DFT results

r2SCAN predicts that Hf₄C₃O (space group Cmmm) has a density of states within about 0.2 eV of the Fermi level of 0.207 states/eV per atom.
r2SCAN predicts that In₄NPAs₂ (space group P4̄2m) has a density of states within about 0.2 eV of the Fermi level of 0.075 states/eV per atom.
optB88-vdW predicts that LaAg2Al (space group Fm-3m) has a density of states within about 0.2 eV of the Fermi level of 0.474 states/eV per atom and a mean Fermi velocity of 5.317 10⁵ m/s.
MS2 gives Mg₂NiPd (space group Fm3̄m) a density of states within about 0.2 eV of the Fermi level of 0.525 states/eV per atom and a mean Fermi velocity of 5.426 10⁵ m/s.